Simulation summary

ordered SrCd2Al0.5In0.5Si (C2, no. 5); DFT (r2SCAN); density of states within about 0.2 eV of the Fermi level: 0.214 states/eV per atom
MgHfPd2 intermetallic (Fm-3m, no. 225), (111) plane strained biaxially by +3%, remaining dimensions unchanged; hybrid DFT (HSE06); density of states within about 0.2 eV of the Fermi level: 0.473 states/eV per atom; mean Fermi velocity: 7.486 10⁵ m/s; energy relative to the unstrained cell: 26.10 meV/atom; mean in-plane stress, positive in tension: 7.589 GPa
MgPd3Ag2 (P-3m1); SCAN; density of states within about 0.2 eV of the Fermi level: 0.196 states/eV per atom
Ti5Pd intermetallic (Cmmm, no. 65); MS-PBEl; density of states within about 0.2 eV of the Fermi level: 1.251 states/eV per atom
CaSn2Sb (calcium tin antimonide) (P4/mmm, no. 123); MS-B86bl; density of states within about 0.2 eV of the Fermi level: 0.512 states/eV per atom
ZrBiSe (zirconium bismuth selenide) (Immm, no. 71), at the lattice parameters of ZrSbSe; optB88-vdW; density of states within about 0.2 eV of the Fermi level: 0.213 states/eV per atom
Zr3Au intermetallic (P4/mmm, no. 123); WC; density of states within about 0.2 eV of the Fermi level: 0.765 states/eV per atom; mean Fermi velocity: 2.849 10⁵ m/s; Drude plasma energy (mean over directions): 3.291 eV; Drude plasma energy (in the basal plane): 3.507 eV; Drude plasma energy (along c): 2.810 eV; resistivity times mean free path, ρλ (mean over directions): 18.83 10⁻¹⁶ Ω m²
Ti3PbB (titanium lead boride) (Pm-3m, no. 221), at the lattice parameters of Ti3GaB; mBEEF; density of states within about 0.2 eV of the Fermi level: 0.654 states/eV per atom; largest spin moment on one atom: 0.001 μB
VRuPtPd intermetallic (Pmmm, no. 47); DFT-LDA; density of states within about 0.2 eV of the Fermi level: 1.012 states/eV per atom; mean Fermi velocity: 2.966 10⁵ m/s
ScTiInAl (I4/mmm); WC; density of states within about 0.2 eV of the Fermi level: 0.726 states/eV per atom; spin polarisation near the Fermi level: -5.22 %; largest spin moment on one atom: 0.868 μB
CaPtAl3 intermetallic (I4mm, no. 107); DFT-LDA; density of states within about 0.2 eV of the Fermi level: 0.425 states/eV per atom
NiIr2 intermetallic (P-3m1, no. 164); DFT (r2SCAN); density of states within about 0.2 eV of the Fermi level: 1.089 states/eV per atom; mean Fermi velocity: 4.447 10⁵ m/s; spin polarisation near the Fermi level: -23.29 %; largest spin moment on one atom: 0.559 μB; Drude plasma energy (mean over directions): 7.935 eV; Drude plasma energy (in the basal plane): 8.100 eV